Calculated properties

We ran r2SCAN meta-GGA on TiMnRhGe [F-43m] and found that its elastic constant C44 is 117.3 GPa, its Poisson's ratio ν_H in the Hill approximation is 0.277, its longitudinal sound speed in the polycrystalline material is 6.552 km/s, its polycrystalline shear wave velocity is 3.640 km/s and its Θ_D (elastic) is 511.9 K.
When Gd2CuPtAl8Ge4 [C2/m] is calculated with r2SCAN meta-GGA, the electronic DOS in a window of about ±0.4 eV centered on the Fermi energy is 0.179 states/eV per atom, the spin polarisation in the vicinity of the Fermi level is 10.47 %, the maximum local spin moment is 7.108 μB and the GdPtAl4Ge2–GdCuAl4Ge2 mixing energy (R-3m endmembers as reference) is -3.650 meV per atom.
We ran rev-vdW-DF2 on the (100) facet of lanthanum iridium gallium germanide (LaIr2GaGe) [P4/nmm] (thickness t = 6.3 Å) and found that its electronic DOS in a window of about ±0.2 eV centered on the Fermi energy is 0.568 states/eV per atom.
When C substituting for N (next to 6 In) in YIn3N4 [Pm-3m] (25% C) is calculated with r²SCAN+rVV10, the electronic DOS in a window of about ±0.4 eV centered on the Fermi energy is 0.361 states/eV per atom.
When the point defect Hg_Tl in rubidium thallium iodide (RbTlI2) [R3m] (site fraction 1/7) is calculated with HSE06 hybrid DFT, the computed largest E_g near the Fermi energy is 1.921 eV, the computed highest occupied to lowest unoccupied eigenvalue gap is 0.852 eV, the total spin moment per cell is 1 μB and the maximum local spin moment is 0.473 μB.
We ran r2SCAN meta-GGA on a vanadium-on-Zr substitution (site 2 of 2) in lutetium zirconium oxide (Lu4Zr3O12) [P-1] (site fraction 1/6) and found that its total spin moment per cell is 1 μB and its maximum local spin moment is 0.836 μB.
When the point defect Ti_Pt in fluorite-type PtAl2 [Fm-3m] (site fraction 1/8) is calculated with TM, the electronic DOS in a window of about ±0.4 eV centered on the Fermi energy is 0.510 states/eV per atom.
We ran HSE06 hybrid DFT on thallium copper hafnium selenide (Tl2Cu2HfSe4) [C2/m] and found that its computed energy gap is 1.06 eV.
When the (10-10) facet of Y-Pt-Pd-In compound Y3PtPd2In3 [P-62m] (thickness t = 19.7 Å) is calculated with r2SCAN meta-GGA (remark: doubtful), the electronic DOS in a window of about ±0.2 eV centered on the Fermi energy is 0.680 states/eV per atom.
We ran r2SCAN meta-GGA on the point defect In_Ge in manganese tin germanide (Mn3SnGe2) [P6/mmm] (site fraction 1/12) and found that its length of lattice vector a is 5.290 Å, its unit-cell edge length c is 4.077 Å, its ⟨d⟩ from the doped site to its 6 NNs is 2.653 Å and its relative change in mean atomic volume is 1.855 %.
When ordered Mg0.25Cd0.25Zn0.5Te0.25Se0.75 [Pm] is calculated with evGW0@PBEsol, the computed energy gap is 1.25 eV.
When a two-dimensional crystal of orthorhombic GeS (1L) is calculated with PET-MAD-S 1.6 (machine-learned potential) (remark: doubtful: it includes the strain energy of another functional's geometry), the formation energy per atom is -0.22 eV atom⁻¹.
We ran r2SCAN meta-GGA on W6Mo3Cr3C7N5 [P1] (remark: doubtful: the cells may be in different spin or electronic states, so their differences needn't come from the stated change) and found that its formation energy per atom is -0.18 eV atom⁻¹.
We ran DFT (PBEsol) on ordered Zn0.5Cd0.25Hg0.25Te0.75Se0.25 [Cm] and found that its hole effective mass m_h* harmonically averaged over directions is 0.088 m_e and its Zn2CdHgSe4–Zn2CdHgTe4 mixing energy (I-42m endmembers as reference) is 7.492 meV per atom.
We ran MACE-MPA-0 (machine-learned potential) on the neutral point defect La_Au in La-Au-Cu compound La3Au2Cu4 [C2/m] (27-atom host supercell, chemical potentials taken from the elemental phases) and found that its formation enthalpy is 2.25 eV.
When the (110) surface of Ca3Mg2Al [P4/mmm] (5.4 Å film) is calculated with r2SCAN meta-GGA, the electron work function is 2.96 eV.